When orthorhombic In2RuO5 (indium ruthenium oxide) in Pnma, orthorhombic is calculated with r²SCAN, the density is 6.86 g/cm³, the energy above competing phases is 239 meV/atom and the cohesive energy is 4.53 eV/atom.
When hexagonal Hf4Mo5Mn3 intermetallic in P-6m2, hexagonal is calculated with r²SCAN, the density is 10.90 g/cm³, the cohesive energy is 5.41 eV/atom and the states at Fermi level is 0.799 per eV per atom.
We ran r²SCAN on tetragonal ordered CuIn0.5Ga0.5S2 in I-42m, tetragonal and found that its density is 4.61 g/cm³, its energy above competing phases is 3 meV/atom and its cohesive energy is 3.77 eV/atom.
We ran r²SCAN on monoclinic Ca2ZrO3 (calcium zirconium oxide) in P21/m, monoclinic and found that its density is 4.68 g/cm³, its energy above competing phases is 148 meV/atom and its cohesive energy is 6.04 eV/atom.
We ran r²SCAN on monoclinic CoAl2Ge (cobalt aluminum germanide) in C2/m, monoclinic (without spin polarization) and found that its density is 5.44 g/cm³, its cohesive energy is 4.09 eV/atom and its states at Fermi level is 0.345 per eV per atom.
We ran r²SCAN on rhombohedral CaSiAs2S6 in R-3, rhombohedral and found that its density is 3.26 g/cm³, its energy above competing phases is 130 meV/atom and its cohesive energy is 3.71 eV/atom.
When monoclinic TbInZrS5 (terbium indium zirconium sulfide) in P21/c, monoclinic is calculated with r²SCAN, the density is 4.90 g/cm³ and the energy above competing phases is 34 meV/atom.
We ran r²SCAN on orthorhombic Mn2Fe3 intermetallic in Cmme, orthorhombic and found that its density is 7.24 g/cm³, its energy above competing phases is 120 meV/atom, its cohesive energy is 3.97 eV/atom and its states at Fermi level is 0.54 per eV per atom.
When monoclinic InWO3 (indium tungsten oxide) in P21/c, monoclinic is calculated with r²SCAN, the density is 7.54 g/cm³, the energy above competing phases is 42 meV/atom, the cohesive energy is 5.62 eV/atom and the states at Fermi level is 0.17 per eV per atom.
When monoclinic VB2O4 in P21/c, monoclinic is calculated with r2SCAN+U, the density is 3.62 g/cm³.
We ran r²SCAN on orthorhombic Pd2CaSeO6 in Cmmm, orthorhombic and found that its density is 5.93 g/cm³, its energy above competing phases is 257 meV/atom, its cohesive energy is 4.05 eV/atom and its states at Fermi level is 0.22 per eV per atom.
We ran r²SCAN on orthorhombic Hf3MoN6 (hafnium molybdenum nitride) in Pnma, orthorhombic and found that its density is 8.92 g/cm³, its energy above competing phases is 69 meV/atom and its cohesive energy is 6.72 eV/atom.
We ran r²SCAN on In5Si2 in P21/m and found that its density is 5.92 g/cm³, its cohesive energy is 3.04 eV/atom and its states at Fermi level is 0.28 per eV per atom.
We ran r²SCAN on cubic LiBa2TcO6 (lithium barium technetium oxide) in Fm-3m, cubic and found that its density is 5.96 g/cm³, its energy above competing phases is -80 meV/atom and its cohesive energy is 5.30 eV/atom.
When rhombohedral Li2RuNbO6 (lithium ruthenium niobium oxide) in R-3, rhombohedral is calculated with r²SCAN, the density is 4.67 g/cm³, the energy above competing phases is 29 meV/atom and the cohesive energy is 5.40 eV/atom.
When orthorhombic BiCu3SnS4 (bismuth copper tin sulfide) in Pbca, orthorhombic is calculated with r2SCAN+rVV10, the density is 6.10 g/cm³, the energy above competing phases is 39 meV/atom and the cohesive energy is 3.76 eV/atom.
We ran SCAN on orthorhombic SiSCl2 in Pna21, orthorhombic and found that its density is 2.01 g/cm³. As measured, SiSCl2 (phase not stated) has a density of 2.04 g/cm³ (138 K, monoclinic, X-ray density).
When tetragonal BaBeB5 (barium beryllium boride) in P4mm, tetragonal is calculated with r²SCAN, the density is 3.96 g/cm³, the energy above competing phases is 211 meV/atom, the cohesive energy is 5.46 eV/atom and the states at Fermi level is 0.26 per eV per atom.
When orthorhombic Ni3PdO4 (nickel palladium oxide) in Cmmm, orthorhombic is calculated with r²SCAN, the density is 7.45 g/cm³, the energy above competing phases is 160 meV/atom and the cohesive energy is 4.55 eV/atom.
When triclinic HgGeMoBr6 in P-1, triclinic is calculated with r2SCAN+rVV10, the density is 5.11 g/cm³, the energy above competing phases is 49 meV/atom and the cohesive energy is 2.79 eV/atom.
We ran r2SCAN+rVV10 on triclinic AlMoO7P in P-1, triclinic and found that its density is 4.03 g/cm³, its energy above competing phases is 16 meV/atom and its cohesive energy is 5.88 eV/atom.
When orthorhombic Sr7Cu4Tc6O21 (strontium copper technetium oxide) in Fmmm, orthorhombic is calculated with r2SCAN+U, the density is 5.71 g/cm³ and the states at Fermi level is 0.139 per eV per atom.
When monoclinic V2O5 (vanadium oxide) in P21/m, monoclinic (without spin polarization) is calculated with r2SCAN+U+rVV10, the density is 3.35 g/cm³. Experiment gives V2O5 (orthorhombic, Pmmn) a density of 3.36 g/cm³.
We ran r²SCAN on rhombohedral Li4O3 (lithium oxide) in R3m, rhombohedral and found that its density is 2.22 g/cm³, its energy above competing phases is 20 meV/atom, its cohesive energy is 3.82 eV/atom and its states at Fermi level is 0.11 per eV per atom.
When orthorhombic InCrO3 (indium chromium oxide) in Pnma, orthorhombic is calculated with r²SCAN, the density is 6.81 g/cm³, the energy above competing phases is 44 meV/atom and the cohesive energy is 4.98 eV/atom.
We ran r²SCAN on tetragonal Sr2NiN2 (strontium nickel nitride) in I4/mmm, tetragonal and found that its density is 4.79 g/cm³, its energy above competing phases is -65 meV/atom and its cohesive energy is 4.29 eV/atom.
We ran r2SCAN+rVV10 on PAt3O4 in P2/c and found that its density is 6.61 g/cm³ and its energy above competing phases is -66 meV/atom.
When orthorhombic Mn2WO7 (manganese tungsten oxide) in Immm, orthorhombic is calculated with r2SCAN+U+rVV10, the density is 6.14 g/cm³ and the energy above competing phases is 217 meV/atom.
We ran r²SCAN on monoclinic Ca3MoO5 (calcium molybdenum oxide) in Cc, monoclinic and found that its density is 4.16 g/cm³, its energy above competing phases is 80 meV/atom and its cohesive energy is 5.72 eV/atom.
When AgCo2O4 in Cm is calculated with r2SCAN+U, the density is 5.86 g/cm³.
We ran r²SCAN on Nb3Mn3Si2B in P-62m and found that its density is 7.05 g/cm³, its energy above competing phases is 50 meV/atom, its cohesive energy is 5.49 eV/atom and its states at Fermi level is 0.60 per eV per atom.
We ran r2SCAN+rVV10 on MgSnSe in P4/nmm and found that its density is 5.41 g/cm³, its energy above competing phases is 81 meV/atom, its cohesive energy is 3.56 eV/atom and its states at Fermi level is 0.15 per eV per atom.